Calculated properties

We ran r²SCAN on cubic CaMnO2 (Fd-3m, #227) and found that its net moment is 0.0 μB per atom.

When monoclinic Fe5NiAs6 (C2/m, #12) is calculated with r²SCAN, the net moment is 0.0 μB per atom.

We ran GGA-PBE on monoclinic NaBaInP2 (P21/c, #14) and found that its net moment is 0.0 μB per atom.

When triclinic Hg2OCl (P-1, #2) is calculated with r2SCAN+D4, the net moment is 0.0 μB per atom.

We ran r2SCAN+U on monoclinic LiFeSiO4 (Pc, #7) and found that its net moment is 0.0 μB per atom.

When orthorhombic HfGeS3 (Pnma, #62) is calculated with r2SCAN+rVV10, the net moment is 0.0 μB per atom.

When orthorhombic As (Cmmm, #65) is calculated with GGA-PBE, the net moment is 0.0 μB per atom.

We ran r²SCAN on monoclinic Zr5PtP (Cc, #9) and found that its net moment is 0.0 μB per atom.

When Rb2Sr2Ir2O9 (P-6m2) is calculated with r²SCAN (remark: the magnetic order is undecided), the net moment is 0.0 μB per atom.

When Ta2CoC MAX phase is calculated with r²SCAN, the net moment is 0.0 μB per atom.

We ran optB86b-vdW on rhombohedral Tm2SiI2 (R-3m, #166) (remark: 4f moments left out) and found that its net moment is 0.0 μB per atom.

When monoclinic NaPS3 (Cc, #9) is calculated with HSE, the net moment is 0.0 μB per atom.

When monoclinic Tl3WO3F3 (Pc, #7) is calculated with r2SCAN+rVV10, the net moment is 0.0 μB per atom.

We ran r²SCAN on tetragonal LaBe2P2 (I4/mmm, #139) and found that its net moment is 0.0 μB per atom.

When cubic EuTl3 (Pm-3m, #221) is calculated with r²SCAN, the net moment is 0.0 μB per atom.

When tetragonal Li5Ru4Rh6Si5 (I4/mmm, #139) is calculated with GGA-PBE, the net moment is 0.0 μB per atom.